[r²SCAN+rVV10] MgTlSb [Pnma]: net magnetization = 0.0 μ_B/atom
[r²SCAN+rVV10] AsTeBr [C2/m]: net magnetization = 0.0 μ_B/atom
[r2SCAN meta-GGA] Na2LiVS4 [I-42m]: net magnetization = 0.0 μ_B/atom
[r2SCAN meta-GGA] ScNiAl5 [P4/mmm]: net magnetization = 0.0 μ_B/atom
[r2SCAN meta-GGA] WRu3B8 [Pmm2]: net magnetization = 0.0 μ_B/atom
[r2SCAN meta-GGA] MgPdCd [I4mm]: net magnetization = 0.0 μ_B/atom
[r2SCAN meta-GGA] Na2CdSn [P63/mmc]: net magnetization = 0.0 μ_B/atom
[r2SCAN meta-GGA] Li3Au2I5 [C2221]: net magnetization = 0.0 μ_B/atom
[r²SCAN+rVV10] TlIBr [I4/mmm]: net magnetization = 0.0 μ_B/atom
[r2SCAN meta-GGA] InMo3Te3 [P63/m]: net magnetization = 0.0 μ_B/atom
[r²SCAN+rVV10] TlAlTe2 [I4/mcm]: net magnetization = 0.0 μ_B/atom
[r2SCAN meta-GGA] CaGa2SiO6 [P-1]: net magnetization = 0.0 μ_B/atom